Simulation summary

According to ωB97X-D3(BJ), gaseous SiH2(OH)2⁺ (doublet, cation of: dihydroxysilane) has a zero-point vibrational energy (ZPVE) of 1.084 eV, a lowest vibrational frequency in the harmonic approximation of 214 cm-1 and a highest harmonic vibrational frequency of 3882 cm-1.

According to ωB97X-D3(BJ), gaseous SiCl3(SH)⁺ (doublet, cation of: trichloro(sulfanyl)silane) has a zero-point vibrational energy (ZPVE) of 0.409 eV, a lowest vibrational frequency in the harmonic approximation of 29 cm-1 and a highest harmonic vibrational frequency of 2679 cm-1.

According to ωB97X-D3(BJ), gaseous RuO2(OH) (name: hydroxodioxoruthenium) has a zero-point vibrational energy (ZPVE) of 0.525 eV, a lowest vibrational frequency in the harmonic approximation of 189 cm-1 and a highest harmonic vibrational frequency of 3872 cm-1.

At the ωB97X-D3(BJ) level, gaseous CClI⁺ (doublet, cation of: chloroiodomethylene) shows a zero-point vibrational energy (ZPVE) of 0.121 eV.

According to ωB97X-D3(BJ), gaseous Mo(PhEt)(CO)⁻ (doublet, anion of: carbonyl(ethylbenzene)molybdenum) has a zero-point vibrational energy (ZPVE) of 4.459 eV.

At the ωB97X-D3(BJ) level, gaseous BMe(OH)2⁺ (doublet, cation of: dihydroxy(methyl)borane) shows a zero-point vibrational energy (ZPVE) of 1.786 eV.

According to ωB97X-D3(BJ), gaseous CHF2CF2CH2F (name: 1,1,2,2,3-pentafluoropropane) has a zero-point vibrational energy (ZPVE) of 1.817 eV.

According to ωB97X-D3(BJ), gaseous B(SH)3⁺ (doublet, cation of: tris(sulfanyl)borane) has a zero-point vibrational energy (ZPVE) of 0.907 eV, a lowest vibrational frequency in the harmonic approximation of 87 cm-1 and a highest harmonic vibrational frequency of 2726 cm-1.

According to ωB97X-D3(BJ), gaseous SnCl(NMe2)2⁺ (singlet, cation of: chlorobis(dimethylamido)tin) (remark: a ground state's spin is unsure) has a zero-point vibrational energy (ZPVE) of 4.540 eV.

At the ωB97X-D3(BJ) level, gaseous WO2H2⁻ (doublet, anion of: dihydridodioxotungsten) shows a zero-point vibrational energy (ZPVE) of 0.502 eV, a lowest vibrational frequency in the harmonic approximation of 287 cm-1 and a highest harmonic vibrational frequency of 1878 cm-1.

At the ωB97X-D3(BJ) level, gaseous ClOF (name: fluorooxochlorine) shows a zero-point vibrational energy (ZPVE) of 0.133 eV.

According to ωB97X-D3(BJ), gaseous SiI3⁻ (singlet, anion of: triiodosilyl radical) has a zero-point vibrational energy (ZPVE) of 0.072 eV.